DFT results

Formula; Space group; Method; Result; experiment
K2Mg(SO4)2·6H2O; P21/c; r2SCAN shifted to the HSE06 gap; "refractive index at 589 nm for light polarized almost perpendicular to the bc plane 1.49; real part of the refractive index for E ∥ b at 589 nm 1.49; n (λ = 589 nm, E at 3° to c) 1.50"; refractive index = 1.47 (picromerite, at 589 nm, mean index)
Tl₂SrSe₂O₈; No. 166; r2SCAN shifted to the HSE06 gap; "ordinary index no at 589 nm (E ⊥ c) 1.92; refractive index at 589 nm for light polarized along c 1.95"; -
SbTeBr; No. 156; r2SCAN shifted to the HSE06 gap + SOC; "ordinary index no at 589 nm (E ⊥ c) 4.52; refractive index at 589 nm for light polarized along c 3.68"; -
Pb4O(BO3)(PO4); P21/c; r2SCAN shifted to the HSE06 gap; "refractive index at 589 nm for light polarized nearly perpendicular to the ab plane 2.13; real part of the refractive index for E ∥ b at 589 nm 2.19; index of refraction at 589 nm along a principal axis tilted 5° from a 2.20"; -
CuAgCaF₆; No. 163; r2SCAN shifted to the HSE06 gap; "ordinary index no at 589 nm (E ⊥ c) 0.58; refractive index at 589 nm for light polarized along c 0.26"; -
HfTeO5; C2/c; r2SCAN shifted to the HSE06 gap; "refractive index at 589 nm for light polarized along c 1.92; real part of the refractive index for E ∥ b at 589 nm 1.97; refractive index n at 589 nm for polarisation normal to (100) 2.05"; -
Na₂Pb₂C₃O₉; No. 38; r2SCAN shifted to the HSE06 gap; "refractive index along the a axis at 589 nm 1.84; real part of the refractive index for E ∥ b at 589 nm 1.82; refractive index at 589 nm for light polarized along c 1.74"; -
C₁₂H₁₈IN; No. 4; r2SCAN+rVV10 shifted to the HSE06 gap; "n (λ = 589 nm, E at 22° to c) 1.64; real part of the refractive index for E ∥ b at 589 nm 1.82; index of refraction at 589 nm along a principal axis tilted 29° from a 1.83"; -